Calculated properties

Crystal; Space group; Case; Theory; Mean nearest-neighbour (NN) spacing [Å]; Film thickness t from the outermost nuclear positions [Å]; Smallest interatomic separation [Å]
NaAcPb2S4; I4/mmm; (100)-oriented surface, 8.9 Å thick film; HSE; 2.906; 5.933; 2.867
Mg2Zn3S2Te3; R3m; (11-20)-oriented surface, 8.4 Å thick film; HSE; 2.455; 7.346; 2.263
Sc5Pd4Zn; P4/mmm; (110) surface, 9.2 Å film; r²SCAN; 2.750; 7.144; 2.670
Cd2ZnTe3; C2; (100)-oriented surface, 20.2 Å thick film; HSE; 2.708; 18.65; 2.607